{"compound": "amorphous SiO2 with 4.1×10¹⁴ OH/cm²", "system": "Si(NCO)4 adsorbed on a full inhibitor layer of (dimethylamino)trimethylsilane (bound by SiMe3(NMe2) + H* → SiC3H9* + C2H7N; 2.8 per nm²), surface cell area 1.45 nm²", "method": "r²SCAN+rVV10", "remark": "one patch of a glass that a learned potential made; the slab has a lower form", "nearest-neighbor distance from the molecule's O to surface H [Å]": 2.06, "precursor Si height relative to the top of the undisturbed layer (highest heavy atom) [Å]": 0.3, "net molecular charge in the adsorbed state (Bader partitioning) [e]": -0.03}
{"compound": "native cobalt oxide, modelled as wurtzite CoO(0001) with 5.7 bridging OH/nm²", "system": "tricarbonyl(trimethylenemethane)ruthenium adsorbed on a full inhibitor layer of aniline (bound by aniline + OH* → C6H6N* + H2O; 3.6 per nm²), less one molecule per cell,, surface cell area 1.40 nm²", "method": "r²SCAN+rVV10", "nearest-neighbor distance from the molecule's O to surface H [Å]": 2.41, "precursor Ru height relative to the top of the undisturbed layer (highest heavy atom) [Å]": 1.2, "net molecular charge in the adsorbed state (Bader partitioning) [e]": -0.03}
{"compound": "amorphous Al2O3 with 7.2×10¹⁴ OH/cm²", "system": "bis(acetylacetonato)dioxomolybdenum adsorbed on a full inhibitor layer of bis(dimethylamino)dimethylsilane (bound by SiMe2(NMe2)2 + H* → SiC4H12N* + C2H7N; 1.8 per nm²), less one molecule per cell,, surface cell area 1.11 nm²", "method": "r²SCAN+rVV10", "remark": "crowded by its periodic images; one patch of a glass that a learned potential made; the slab has a lower form", "nearest-neighbor distance from the molecule's O to surface H [Å]": 1.94, "nearest-neighbor distance from the molecule's O to surface Al [Å]": 1.92, "precursor Mo height relative to the top of the undisturbed layer (highest heavy atom) [Å]": -0.5, "net molecular charge in the adsorbed state (Bader partitioning) [e]": -0.01}
{"compound": "bare W(110) slab", "system": "H2O adsorbed on a full inhibitor layer of benzenethiol (bound by PhSH → C6H5S* + ½ H2; 2.0 per nm²), surface cell area 1.48 nm²", "method": "r²SCAN+rVV10", "nearest-neighbor distance from the molecule's O to surface H [Å]": 2.29, "net molecular charge in the adsorbed state (Bader partitioning) [e]": -0.04}
{"compound": "Si0.5Ge0.5(100), with OH on each dimer's Si and H on its Ge, on alternate sides of the row", "system": "Mo(CO)6 adsorbed, 1.22 nm² cell", "method": "r²SCAN+rVV10", "remark": "one random arrangement of the alloy", "nearest-neighbor distance from the molecule's O to surface H [Å]": 2.26}
{"compound": "model native oxide of Mo: a-MoO3, 4.1 OH nm⁻²", "system": "tricarbonyl(trimethylenemethane)ruthenium adsorbed on a full inhibitor layer of aniline (bound by aniline + OH* → C6H6N* + H2O; 2.7 per nm²), less one molecule per cell,, surface cell area 1.46 nm²", "method": "r²SCAN+rVV10", "remark": "one patch of a glass that a learned potential made", "nearest-neighbor distance from the molecule's O to surface H [Å]": 1.98, "precursor Ru height relative to the top of the undisturbed layer (highest heavy atom) [Å]": -1.8, "net molecular charge in the adsorbed state (Bader partitioning) [e]": 0.02}
{"compound": "amorphous Si3N4 with 4.3 NH2 and 4.3 NH per 100 Å² of surface", "system": "tris(acetylacetonato)rhodium adsorbed, surface cell area 2.33 nm²", "method": "r²SCAN+rVV10", "remark": "one patch of a glass that a learned potential made; the slab has a lower form", "nearest-neighbor distance from the molecule's O to surface H [Å]": 2.22, "net molecular charge in the adsorbed state (Bader partitioning) [e]": -0.02}
{"compound": "amorphous HfO2 with 6.7 OH per nm²", "system": "(cyclopentadienyl)trimethoxohafnium adsorbed on a full inhibitor layer of (dimethylamino)trimethylsilane (bound by SiMe3(NMe2) + H* → SiC3H9* + C2H7N; 2.5 per nm²), less one molecule per cell,, 1.19 nm² cell", "method": "r²SCAN+rVV10", "remark": "one patch of a glass that a learned potential made", "nearest-neighbor distance from the molecule's O to surface H [Å]": 1.58, "nearest-neighbor distance from the molecule's Hf to surface O [Å]": 2.40, "nearest-neighbor distance from the molecule's O to surface Hf [Å]": 2.35, "precursor Hf height relative to the top of the undisturbed layer (highest heavy atom) [Å]": -2.6, "net molecular charge in the adsorbed state (Bader partitioning) [e]": 0.04}
{"compound": "amorphous WO3 slab with a surface OH density of 4.1 per nm², modeling the native oxide on tungsten", "system": "tricarbonyl(cycloheptatriene)molybdenum adsorbed, surface cell area 1.46 nm²", "method": "r²SCAN+rVV10", "remark": "one patch of a glass that a learned potential made", "nearest-neighbor distance from the molecule's O to surface H [Å]": 1.80, "net molecular charge in the adsorbed state (Bader partitioning) [e]": 0.04}